PdNbSi (Pnma), r2SCAN structure, axes b < a < c
functional: LAK + Boltzmann transport with a constant mean free path
remark: not checked against measurements
Δρ_⊥/ρ_0 (orbital, averaged over three axes, Bλ = 100 T·nm): 2.5 %
Δρ_⊥/ρ_0 (orbital, averaged over three axes, Bλ = 1000 T·nm): 64 %
orbital Δρ/ρ (B ∥ I, three-axis average, Bℓ = 100 T nm): 1.7 %
orbital Δρ/ρ (B ∥ I, three-axis average, Bℓ = 1000 T nm): 29 %

the reaction SiF4* → SiF3* + F* on Ir(211) precovered with 16.4 Si per nm², 1.09 nm² cell
functional: optB88-vdW//rev-vdW-DF2
remark: the same calculation in rev-vdW-DF2 missed its lab check on clean surfaces' barriers; the layer is metastable
E_TS relative to the gas-phase reactant: 0.41 eV
change in transition-state energy from the clean surface, with both energies relative to the gas: -0.01 eV

single S_Mo defect on a site 0.7 Å under the stepped (321) surface of Mo
functional: rev-vdW-DF2
remark: this method missed its lab check on pure metals
ΔE for host + H2S(g) → host with S replacing one Mo + H2(g) + Mo(s): -1.56 eV
seg. energy (ref. like site at depth 4.0 Å, negative favors this site): -2.68 eV

the aqueous oxidation of the Ga-N bond of GaCl2(H2O)-NH2 (a cluster model of GaN) by H2O2, 3 further explicit waters, etchant at 1 mol/L, multistep oxidation
functional: ωB97M-V/C-PCM//B3LYP-D4
remark: this method missed its lab check; probably too high, as this functional overestimates saddles with a long O-O bond; the metal has fewer neighbors than in many solids, so may react far more easily than its film; the metal may hold too few waters; ωB97M-V's barriers on metals are below measured ones
activation free energy at 25 °C (largest rise from the reactants or any earlier minimum): 161.5 kJ mol⁻¹
log10 of the Eyring rate constant per bond (s⁻¹) at 25 °C and 1 M etchant: -15.5

monoclinic (P21/c) Hf0.5Zr0.5O2 with Ca on 3.12% of the cation sites and compensating vacancies on 1.56% of the O sites, clamped to the polar phase's (001) plane at -2% biaxial strain, in its own lowest orientation, one quasi-random Zr16Hf15CaO63 cell
functional: DFT (PBEsol)
remark: not checked against measurements
smallest pseudocubic lattice constant: 4.938 angstrom
intermediate pseudocubic lattice parameter: 5.140 angstrom
longest edge of the pseudocubic cell: 5.372 angstrom

α-cristobalite SiO2(101) surface with a single-silanol density of 4.9 nm⁻², reaction Hf-O-H* + Ti(OMe)4 → Hf-O-Ti(OMe)3* + MeOH (next cycle's ligand exchange; following O-H* + HfCl4 → O-HfCl3* + HCl and then O-HfCl3* + H2O → O-HfCl2(OH)* + HCl and then O-HfCl2(OH)* + H2O → O-HfCl(OH)2* + HCl and then O-HfCl(OH)2* + H2O → O-Hf(OH)3* + HCl; the grafted Hf is bonded to one O and one OH of the surface), 1.63 nm² cell
functional: transition-state theory on RPBE//r2SCAN+rVV10
remark: r2SCAN+rVV10 missed its lab check on barriers; the products lie above the transition state
common logarithm of the rate constant in s⁻¹ for the adsorbed reactant to cross the barrier at 100 °C: 2.5
common logarithm of the rate constant in s⁻¹ for the adsorbed reactant to cross the barrier at 200 °C: 4.7
common logarithm of the rate constant in s⁻¹ for the adsorbed reactant to cross the barrier at 300 °C: 6.0
common logarithm of the rate constant in s⁻¹ for the adsorbed reactant to cross the barrier at 400 °C: 7.0

β-Si3N4(0001) with 6.0 NH2 and 6.0 NH per nm², band of the N-H stretch of hydrogen-bonded NH2 bonded to two Si (the lower in wavenumber of 2 such; one mode per cell) at the reacting site before the step N-MoF5* + NH3 → N-MoF4(NH2)* + HF (earlier: MoF6 binds at N-H and loses F as HF; one surface proton had also moved), 1.5 nm² cell
functional: DFT (PBEsol)
remark: not checked against measurements; rough, from few k-points
IR intensity per cell summed over both in-plane directions: 1700 km/mol

combined attack of HF and H3O⁺ on a Ge(OH)F2-OGe(OH)3 cluster representing GeO2 with Ge–O bond rupture in aqueous medium, 3 further explicit waters, etchant at 1 mol/L, its parts already together, associative path
functional: B3LYP-D4/C-PCM
remark: this method missed its lab check
Gibbs energy change at 25 °C on going from the structure at the foot of the ωB97M-V barrier to the one at its top: 32.3 kJ mol⁻¹

a-In-Zn-O (cation ratio In:Zn = 1:1), O atom (bonded to 3 In; to 3 In and 1 Zn without the defect; 2.42 Å from the defect) at an O vacancy (charge +2; the missing O was bonded to 4 In; nearest metals In at 2.1 Å, In at 2.3 Å, In at 2.3 Å, In at 2.6 Å and Zn at 3.0 Å)
functional: LAK on r2SCAN geometries
remark: such values missed their lab check; a learned potential made the glass
¹⁷O quadrupolar coupling constant C_Q: 3.92 MHz

clean Ge(001)-(2×1), reaction GeH2(g) → GeH2* (addition to dangling bonds; the Ge atom bridges the two sites) at the two atoms of one dimer (bare Ge and bare Ge), 2.56 nm² cell
functional: RPBE//r2SCAN+rVV10
remark: not checked against measurements
reaction energy from separated reactants to product: -1.64 eV

the gas-phase dissociative ionization e⁻ + SeOF4 → SeOF3 + F⁺ + 2 e⁻
functional: PBE0-D3(BJ)//ωB97X-D3(BJ)
remark: not checked against measurements
thermochemical onset at 0 K: 20.31 eV

otherwise hydrogen-covered silicon (001)-(2×1) surface, reaction SiH3* → SiH* + H2(g) (elimination from an adsorbed fragment; the group's H leaves with one of its own H atoms) at the two atoms of one dimer (Ge-SiH3 and Ge-H), 2.36 nm² cell
functional: transition-state theory on ωB97M-V//r2SCAN+rVV10
remark: not checked against measurements
log10 k (k in s⁻¹) at 400 °C: -3.2
log10 k (k in s⁻¹) at 600 °C: 0.6
log10 k (k in s⁻¹) at 800 °C: 3.0
log10 k (k in s⁻¹) at 1000 °C: 4.7

monoclinic ZrO2, N_O, charge +4, at a 3-fold site of O, C1 symmetry
functional: RPBE at r2SCAN's lattice
mean separation of the defect's nitrogen atom from 2 neighbouring oxygen atoms: 1.371 angstrom

Si(111), with one F on each top Si atom, etch step (*Si)3SiF + CF2(g) → (*Si)2SiF-CF2-*Si (CF2 inserting into the Si-Si back bond), 1.15 nm² cell
functional: transition-state theory on HSE06-D3(BJ)//r2SCAN+rVV10
remark: r2SCAN+rVV10 missed its lab check on barriers
log10 of the gas-surface reaction rate per open site in s⁻¹ at 1 Torr and 25 °C, gas phase as the initial state: -3.1
log10 of the gas-surface reaction rate per open site in s⁻¹ at 1 Torr and 250 °C, gas phase as the initial state: -1.3
log10 of the gas-surface reaction rate per open site in s⁻¹ at 1 Torr and 600 °C, gas phase as the initial state: -0.2

W (110), bare, bis(tert-butylimido)bis(dimethylamido)molybdenum adsorbed on a full inhibitor layer of ethanol (bound by EtOH → C2H5O* + ½ H2; 6.7 per nm²), less one molecule per cell,, 1.48 nm² cell, gas at 10 Pa
functional: transition-state theory on r2SCAN+rVV10
remark: not checked against measurements; the reference layer relaxed to a lower form; with estimated vibrations
lg θ_eq for molecular adsorption at 250 °C, with no reactions considered: -8.4

rutile TiO2 with 1 Ti replaced by Ca and 2 interstitial hydrogen in a supercell of 8 formula units, lowest arrangement found, stress-free, space group Cm, the ideal rutile cell's axes a ≤ b
functional: DFT (PBEsol)
remark: the same calculation in PBEsol on the r2SCAN+rVV10 structure missed its lab check
high-frequency dielectric constant along a: 5.97
ε^∞_bb: 6.31
cc component of the high-frequency dielectric tensor ε_∞: 6.54

theta-Al2O3 (C2/m), Cu_i, in the lowest form on its migration path
functional: DFT (PBEsol)
remark: not checked against measurements
trace of the relaxation volume tensor for q = +1, E_F at the VBM: 12.1 Å^3
ΔV_rel (q = +1, E_F = E_C): 19.3 Å^3

α-GaN, O_N-F_N complex, in its lowest form at each charge
functional: DD-r2SCAN
remark: not checked against measurements
trace of the relaxation volume tensor for q = +1, E_F at the VBM: 5.5 Å^3
ΔV_rel (q = +1, E_F = E_C): 11.6 Å^3
strain derivative of the defect formation energy, dE_f/dε, for biaxial tension in the (001) plane, q = +1, E_F at the VBM: -213 meV/%
rate of change of the formation energy with uniaxial-stress tensile strain along [100], q = +1, Fermi energy at the valence band edge, lowest value over orientations: -83 meV/%
maximum strain derivative of the defect formation energy over orientations, uniaxial tension along [100], charge state +1, Fermi level at the VBM: -49 meV/%

bare (100)-oriented copper surface, ordered monolayer of the thiol C8H18S (R-SH → RS* + ½ H2, R = octyl), 3.94 molecules per nm², 1 per cell
functional: r2SCAN+rVV10 on rev-vdW-DF2 geometries
remark: this kind of calculation missed its lab check; without the metal adatoms that real thiolates bind; such changes were mostly too negative
work function shift relative to the uncoated surface: -1.58 eV

NHNH adsorbed on Ru(0001) with an F precoverage of 9.8 nm⁻², 1.02 nm² cell
functional: optB88-vdW//rev-vdW-DF2
remark: the same calculation in rev-vdW-DF2 missed its lab check on clean surfaces
chemisorption or physisorption energy (negative if bound): -2.34 eV
ΔE_ads relative to the clean surface (positive = weaker adsorption): 0.16 eV

amorphous InGaZnO4, Ga atom (bonded to 4 O; 2.92 Å from the defect) at an O vacancy (charge +2; the missing O was bonded to 2 In and 1 Ga; nearest metals In at 2.3 Å, Ga at 2.9 Å, In at 3.0 Å, Ga at 3.7 Å and Ga at 3.8 Å)
functional: LAK on r2SCAN geometries
remark: such values missed their lab check; a learned potential made the glass
⁷¹Ga QCC (C_Q): 19.1 MHz

the reaction SiH3Cl* → SiH3* + Cl* on Mo/Si-terminated tetragonal MoSi2(110)
functional: optB88-vdW//rev-vdW-DF2
remark: the same calculation in rev-vdW-DF2 missed its lab check; it probably has a faster way to split
reaction barrier measured from the adsorbed reactant: 0.12 eV
E_TS relative to the gas-phase reactant: -1.41 eV

reaction Ni(cyclo[C(CHCH3)CHCHCHCH])* → Ni* + cyclo[C(CHCH3)CHCHCHCH]* on Ni/Si-terminated NiSi(111)
functional: RPBE//rev-vdW-DF2
remark: this method puts whole depositions too far uphill
ΔE of reaction with adsorbates at infinite separation: 0.53 eV

NbSi2 film grown by thermal ALD from successive NbF5, SiH4 and H2 exposures, in that order, on Si-terminated NbSi2(10-12), doses: 10 Pa for 2 s then 100 Pa for 10 s then 100 Pa for 10 s, with 5 s purges
functional: a mean-field microkinetic model on rev-vdW-DF2 (worse than guessing on published processes)
remark: this model missed its lab check; saturation is unsure, as dense layers rebuild the surface; a dose's limit may be the assumed depth at some temperatures
low-temperature edge of the ALD window for temperatures scanned from 50 to 400 °C: 100 °C
upper temperature limit of the ALD window (scanned from 50 to 400 °C): 400 °C